Calculated properties

We ran PBEsol+D3 on a (010) slab of beta-NaFeO2-type LiInSe2 (film thickness 4.3 Å) (remark: doubtful: it includes the strain energy of another functional's geometry) and found that its surface energy γ is 0.51 J m-2.

We ran PET-MAD-S 1.6 (machine-learned potential) on the (101) surface of ZnGa2S4 [I-42m] (18.6 Å film) and found that its surface energy γ is 0.63 J m-2.